Computed values

PBEsol predicts that S substituting for Ni at the coincidence interface of NiAl(110) with bcc Ta(110) (Γ = 1/0.70 atoms/nm², 2:3 interface supercell, twisted by 0°, Ta lattice strained 0.1% and 0.1%) (remark: not checked against measurements; an idealized interface, with no sites tried inside the Ta; the solute relaxes over 1 Å off that site) has a lowest segregation energy, referenced to a substitutional site in bulk NiAl (negative values favour segregation) of -2.30 eV. PBEsol predicts that NiAl (CsCl prototype), Σ3 (112)[1-10] symmetric tilt grain boundary, Mn on Ni site (1 solute atom per 0.80 nm²) (remark: not checked against measurements) has a lowest segregation energy, referenced to a substitutional site in bulk NiAl (negative values favour segregation) of -0.23 eV.